DFT results

HSE06 gives Ag$_2$ZnSiSeS$_3$ in Cm a calculated band gap of 2.05 eV.
r2SCAN+U predicts that Ruddlesden-Popper Ca$_4$Mn$_3$O$_{10}$ has a volume of 10.8 Å³/atom.
r2SCAN+rVV10 gives Ba$_2$Mg$_2$P$_3$ in C2/m a shear modulus of 35 GPa and a Young's modulus of 85 GPa.
r2SCAN+rVV10 gives Mo$_2$Zn$_9$Ga$_3$ in P-3m1 a net magnetic moment of 0.00 μB/atom.